Computed values

At the r2SCAN level, Zr4CuO2 (space group Cmcm, no. 63) shows a mean energy of a set of vacancies of 0.97 eV.
According to r2SCAN+rVV10, Pd2Se3 (space group Pmmn, no. 59) has a volume of 23.7 Å³ per atom.
According to r2SCAN+rVV10, YSc2O4 (space group Cmmm, no. 65) has a magnetic moment of 0.00 μB per atom.
At the r2SCAN level, the (211) surface of ZrFeAl (space group Amm2) shows a surface energy of 2.10 J/m².